Computed values

A Mo_{W} (q = 0) center in ordered W0.5Mo0.5Si2 in C2/m, no. 12 (36 atoms per supercell) was studied in PBEsol, where its density of electronic states g(E) within roughly 0.4 eV on either side of the Fermi level equals 0.121 states/eV per atom.
Within vdW-DF-C09, a Si_{As} center in Ga2NAs in R3m, no. 160 (1 of 7 replaced) is found to have a density of electronic states g(E) within roughly 0.4 eV on either side of the Fermi level of 0.158 states/eV per atom.
Ga4Se2STe3 in Cm, no. 8 was studied in PBE+D3(BJ), where its density of electronic states g(E) within roughly 0.4 eV on either side of the Fermi level equals 0.248 states/eV per atom and its enthalpy of mixing ΔH_mix from the Cm end members Ga4Se3Te3 and Ga4S3Te3 equals -12.47 meV atom⁻¹.
Within LDA, a Ni_{Si} (q = 0) center in ScNi2Si2 in I4/mmm, no. 139 (25 atoms per supercell) (remark: doubtful: the average over energy may be far from the value at the Fermi level itself, and can even change the other way) is found to have a density of electronic states g(E) within roughly 0.4 eV on either side of the Fermi level of 0.688 states/eV per atom.
Within LDA, a Pb_{Bi} center in BiTaN2S in P-6m2, no. 187 (1 of 6 replaced) is found to have a density of electronic states g(E) within roughly 0.4 eV on either side of the Fermi level of 0.212 states/eV per atom.
Ni2CuIn3 in Cmmm was studied in PBE (remark: doubtful: the average over energy may be far from the value at the Fermi level itself, and can even change the other way), where its density of electronic states g(E) within roughly 0.4 eV on either side of the Fermi level equals 0.467 states/eV per atom.
TiNbO4 in Imm2, no. 44 was studied in PBEsol (remark: doubtful), where its density of electronic states g(E) within roughly 0.4 eV on either side of the Fermi level equals 0.516 states/eV per atom.
NiAs-type SnCu in P63/mmc was studied in PBE, where its density of electronic states g(E) within roughly 0.4 eV on either side of the Fermi level equals 0.315 states/eV per atom.
A V_{Al} (q = 0) center in hexagonal close-packed aluminum (48 atoms per supercell) was studied in PBEsol (remark: doubtful), where its density of electronic states g(E) within roughly 0.4 eV on either side of the Fermi level equals 0.433 states/eV per atom.
Within r²SCAN+D3(BJ), a V_{Zr} (q = 0) center in HfZrSe2Te2 in P3m1, no. 156 (24 atoms per supercell) (remark: doubtful: the cell, or its vacuum, may be too small for this result) is found to have a density of electronic states g(E) within roughly 0.4 eV on either side of the Fermi level of 0.189 states/eV per atom.
Within PBE, a Zn_{Zr} (q = 0) center in C15 ZrZn2 (24 atoms per supercell) is found to have a density of electronic states g(E) within roughly 0.4 eV on either side of the Fermi level of 0.741 states/eV per atom.
Within PBE, TaTiGeSi3 in C2, no. 5 (remark: doubtful: the average over energy may be far from the value at the Fermi level itself, and can even change the other way) is found to have a density of electronic states g(E) within roughly 0.4 eV on either side of the Fermi level of 0.303 states/eV per atom.
Within PBE, a Cu_{i} (q = 0) center in Ge7C in P-43m, no. 215 (32 atoms per supercell) (remark: doubtful) is found to have a density of electronic states g(E) within roughly 0.4 eV on either side of the Fermi level of 0.186 states/eV per atom.
Within LDA, a P_{B} center in Nb3B2 in P4/mbm, no. 127 (1 of 12 replaced) is found to have a density of electronic states g(E) within roughly 0.4 eV on either side of the Fermi level of 0.297 states/eV per atom.
An Al_{Cu} (q = 0) center (site 1 of 3) in eta2-AlCu (30 atoms per supercell) was studied in PBEsol, where its density of electronic states g(E) within roughly 0.4 eV on either side of the Fermi level equals 0.230 states/eV per atom.
A Hf_{Nb} center (site 5 of 6) in ordered NbAs0.5P0.5 in Cm, no. 8 (doped with 16.7% hafnium) was studied in RPBE (remark: doubtful), where its density of electronic states g(E) within roughly 0.4 eV on either side of the Fermi level equals 0.406 states/eV per atom.
Within r2SCAN, an O_{N} center in Sc3LaN in Pm-3m, no. 221 (doped with 25% oxygen) is found to have a density of electronic states g(E) within roughly 0.4 eV on either side of the Fermi level of 1.026 states/eV per atom.
Within PBE, TaNbN2 in Cm is found to have a density of electronic states g(E) within roughly 0.4 eV on either side of the Fermi level of 0.130 states/eV per atom.
Within r2SCAN, HfTi3C2N2 in Pm, no. 6 is found to have a density of electronic states g(E) within roughly 0.4 eV on either side of the Fermi level of 0.295 states/eV per atom.
Within AM05, a V_{Tc} (q = 0) center in Tc2Al in I4/mmm, no. 139 (27 atoms per supercell) is found to have a density of electronic states g(E) within roughly 0.4 eV on either side of the Fermi level of 0.565 states/eV per atom.
Within r²SCAN+rVV10, ordered Sn0.375Si0.125Ge0.5 in P3m1, no. 156 is found to have a density of electronic states g(E) within roughly 0.4 eV on either side of the Fermi level of 0.066 states/eV per atom.
A Zn_{Pt} center (site 2 of 2) in ordered PtGe0.5Si0.5 in P2_1/m, no. 11 (doped with 6.25% zinc) was studied in PBE, where its density of electronic states g(E) within roughly 0.4 eV on either side of the Fermi level equals 0.311 states/eV per atom.
Within r2SCAN, Hf2Zr2N3 in R3m, no. 160 (ε_biaxial = -0.8%, strain plane (0001) in the ordered-cell basis) (remark: doubtful: the average over energy may be far from the value at the Fermi level itself, and can even change the other way) is found to have a density of electronic states g(E) within roughly 0.4 eV on either side of the Fermi level of 0.419 states/eV per atom.
A Sn_{i} (q = 0) center in alpha-tin monoxide in P4/nmm, no. 129 (32 atoms per supercell) was studied in LDA, where its density of electronic states g(E) within roughly 0.4 eV on either side of the Fermi level equals 0.163 states/eV per atom.
ThCr2Si2-type BaPd2As2 in I4/mmm, no. 139 was studied in PBE, where its density of electronic states g(E) within roughly 0.4 eV on either side of the Fermi level equals 0.514 states/eV per atom.
Ni3Cu3Sb2 in P-4m2, no. 115 was studied in PBEsol, where its density of electronic states g(E) within roughly 0.4 eV on either side of the Fermi level equals 0.524 states/eV per atom.
A Br_{Te} center in maslovite (PtBiTe) (1 of 8 replaced) was studied in SCAN, where its density of electronic states g(E) within roughly 0.4 eV on either side of the Fermi level equals 0.422 states/eV per atom.
Within PBEsol, Co2HfSi2 in I4/mmm is found to have a density of electronic states g(E) within roughly 0.4 eV on either side of the Fermi level of 0.544 states/eV per atom.
Within LDA, an I_{Se} center (next to 2 Ti and 1 Zr) in a sheet of ZrTiSe2Te2 (doped with 25% iodine) is found to have a density of electronic states g(E) within roughly 0.4 eV on either side of the Fermi level of 0.460 states/eV per atom.
Within PBEsol, CuAl7 in C2/m is found to have a density of electronic states g(E) within roughly 0.4 eV on either side of the Fermi level of 0.373 states/eV per atom.
Within PBE+D3(BJ), a V_{Pt} (q = 0) center (site 1 of 3) in Zr2Pt3S3Se7 in P3m1, no. 156 (45 atoms per supercell) is found to have a density of electronic states g(E) within roughly 0.4 eV on either side of the Fermi level of 0.349 states/eV per atom.
A C_{N} center (site 4 of 4) in TaMoN2 in P3m1, no. 156 (doped with 25% carbon) was studied in SCAN (remark: doubtful: the average over energy may be far from the value at the Fermi level itself, and can even change the other way), where its density of electronic states g(E) within roughly 0.4 eV on either side of the Fermi level equals 0.363 states/eV per atom.